Calculated properties

formula	space group	case	method	remark	result	lab value
Ta$_{2}$Ru	P$\bar{3}$m1, No. 164	-	r2SCAN	-	lattice constant a 4.521 Å; unit-cell edge length c 5.529 Å; ρ 15.71 g/cm³; nearest-neighbor distance averaged over all atoms 2.737 Å	-
Mo3Ni	Cmmm	-	MACE-MPA-0 (machine-learned potential)	-	VRH shear modulus G 87.44 GPa; E$_{Hill}$ 237.1 GPa; Poisson's ratio from the Hill-averaged bulk and shear moduli 0.356; longitudinal wave speed c$_{L}$ in a polycrystal 6.284 km/s; aggregate shear-wave velocity V$_{S}$ 2.974 km/s; θ$_{D}$ from elastic constants 408.1 K	-
Mg$_{2}$AgInS$_{4}$	I$\bar{4}$2m, No. 121	-	PBEsol	-	incompressibility 60 GPa	-
MgCd$_{2}$Hg$_{2}$Se$_{5}$	I$\bar{4}$m2, No. 119	under uniaxial strain of -2.4% in the [110] direction	PBEsol	-	elastic strain energy 1.165 meV per atom; uniaxial tensile stress (negative in compression) -0.529 GPa	-
Sc$_{2}$ZnAl	P4/mmm, No. 123	-	PBEsol	without LO-TO splitting	highest Γ-point phonon frequency 279 cm⁻¹	-
Sc$_{3}$Pd$_{2}$Cu	P4/mmm, No. 123	-	HSE06	-	formation energy from the elements -0.79 eV/atom	-
zinc gallium telluride (ZnGa$_{2}$Te$_{4}$)	R$\bar{3}$m, No. 166	-	r2SCAN+D3(BJ)	without LO-TO splitting	highest Γ-point phonon frequency 261 cm⁻¹	-
Ca4As2BrI	R-3m	on the lattice of Sr4As2BrI	r2SCAN0+SOC	-	calculated lowest direct bandgap 3.152 eV	-
LiNa$_{2}$CuO$_{2}$	I4/mmm, No. 139	-	SevenNet-l3i5 (machine-learned potential)	-	formation energy from the elements -1.18 eV/atom	-
wurtzite magnesium telluride	-	under 2 GPa pressure	r2SCAN	-	calculated E$_{gap}$ 3.40 eV	MgTe (β, wurtzite, P63mc) at ambient pressure: band gap 3.49 eV (direct)
Hf3Zr2S6Se4	P3m1	at 1 GPa	rVV10	without LO-TO splitting	highest Γ-point phonon frequency 327 cm⁻¹	-
NaScAg2Cl6	R3	+1.5% biaxial strain in the (0001) plane	PBEsol	-	volume per atom 23.4 Å³/atom	-
Na$_{3}$InI$_{2}$Cl$_{4}$	P$\bar{1}$, No. 2	-	HSE06	-	calculated E$_{gap}$ 3.11 eV	-
BaVPO$_{6}$	P312, No. 149	-	GW (G₀W₀@r2SCAN)	-	calculated E$_{gap}$ 3.22 eV	-
ordered AlP$_{0.5}$As$_{0.5}$	R$\bar{3}$m, No. 166	-	HSE06	-	formation energy from the elements -0.33 eV/atom	-
RaS$_{2}$	C2/c, No. 15	-	PBEsol	-	incompressibility 36 GPa	-
LaAgAlSi$_{2}$	I4mm, No. 107	-	r2SCAN+D3(BJ)-ATM	-	formation energy from the elements -0.37 eV/atom	-
Ga$_{2}$Al$_{3}$PSb$_{4}$	R3m, No. 160	sheared by +3% between the [0001] and [11$\bar{2}$0] axes	r2SCAN+D4	-	elastic strain energy 2.425 meV per atom; shearing stress (τ) 0.959 GPa	-
TiMo$_{3}$Si$_{2}$C$_{6}$	P3m1, No. 156	under uniaxial strain of +0.75% in the [0001] direction	HISS+SOC	-	volume per atom 11.7 Å³/atom	-
YCuAu$_{4}$	R3m, No. 160	-	r2SCAN	-	formation energy from the elements -0.49 eV/atom	-
CuInSiGeO6	R3	-	SevenNet-0 (machine-learned potential)	-	C$_{44}$ 73.25 GPa; maximum zone-centre vibrational frequency of the computational cell 738.2 cm⁻¹; mixing enthalpy with respect to R3 CuInGe$_{2}$O$_{6}$ and R3 CuInSi$_{2}$O$_{6}$ 7.214 meV per atom; Poisson's ratio from the Hill-averaged bulk and shear moduli 0.269; longitudinal wave speed c$_{L}$ in a polycrystal 6.385 km/s; aggregate shear-wave velocity V$_{S}$ 3.588 km/s	-
CaMnCr$_{4}$Se$_{8}$	F$\bar{4}$3m, No. 216	under uniaxial strain of -0.5% in the [111] direction	HSE06	without LO-TO splitting	highest Γ-point phonon frequency 291 cm⁻¹	-
AuInGe$_{2}$O$_{6}$	R3, No. 146	-	r2SCAN	-	volume per atom 10.7 Å³/atom	-
RbAcTe2	P63/mmc	-	SevenNet-0 (machine-learned potential)	-	volume per atom 43.9 Å³/atom	-
Pb$_{2}$SnSe$_{2}$Te	P$\bar{3}$m1, No. 164	-	PBEsol	without LO-TO splitting	highest Γ-point phonon frequency 141 cm⁻¹	-
MgTaZn$_{2}$	Fm$\bar{3}$m, No. 225	-	MACE-MPA-0 (machine-learned potential)	without LO-TO splitting	highest Γ-point phonon frequency 275 cm⁻¹	-
SrIrFeB2	I-4m2	-	HSE06	-	magnetization M 0.49 μB per atom	-
LaSc$_{2}$F$_{3}$At$_{6}$	Cm, No. 8	-	PET-MAD-S 1.6+D3(BJ) (machine-learned potential)	without LO-TO splitting	highest Γ-point phonon frequency 281 cm⁻¹	-
PdAl$_{2}$	P$\bar{6}$2m, No. 189	-	HSE06	-	calculated E$_{gap}$ 0.00 eV	-
Sr2PtPd3	R-3m	-	vdW-DF3-opt2	-	formation energy from the elements -0.73 eV/atom	-
MgCdZn$_{2}$S$_{4}$	Cm, No. 8	-	r2SCAN	-	volume per atom 21.7 Å³/atom	-
In2AlN2P	P3m1	-	PET-OMat-S (machine-learned potential)	-	formation energy from the elements -0.22 eV/atom	-